Calculated properties

At the PET-OMAD-S (machine-learned potential) level, the (110) tetragonal Mg3Y2Sc surface (space group P4/mmm, No. 123) (5.2 Å film) shows a surface energy of 0.92 J/m².

At the r²SCAN level, the (110) tetragonal NiAu2Zn3 surface (space group P4/mmm, No. 123) (8.5 Å film) shows a surface energy of 1.12 J/m².

At the optPBE-vdW level, the (100) tetragonal ordered Cd0.2Zn0.8O surface (space group I-4, No. 82) (7.3 Å film) (remark: doubtful: it includes the strain energy of another functional's geometry) shows a surface energy of 1.45 J/m².

According to HSE06, the (11-20) trigonal Sc3HfSn2C2 surface (space group P3m1, No. 156) (5.0 Å film) (remark: doubtful: it includes the strain energy of another functional's geometry) has a surface energy of 1.81 J/m².

At the GGA-PBEsol level, the (001) surface of MgTbNi (space group Cmcm) (5.9 Å film) shows a surface energy of 1.22 J/m².

At the r²SCAN level, the (110) tetragonal Ru2IrSi3 surface (space group P4/mmm, No. 123) (4.2 Å film) shows a surface energy of 1.42 J/m².

According to PET-MAD-S 1.6 (machine-learned potential), the (11-20) trigonal KTlAu2Te2 surface (space group P-3m1, No. 164) (9.3 Å film) has a surface energy of 0.21 J/m².

According to r²SCAN, the (100) tetragonal Hf2Ni2Ga surface (space group P4/mbm, No. 127) (10.3 Å film) has a surface energy of 2.29 J/m².